Q: What does hybrid DFT (HSE06) give for AlLi4Mg2Si (space group R-3m)?
A: The calculated band gap is 0.00 eV.

Q: What does DFT-PBE give for NaMgBi (space group Pnma)?
A: The net magnetic moment is 0.00 μB per atom.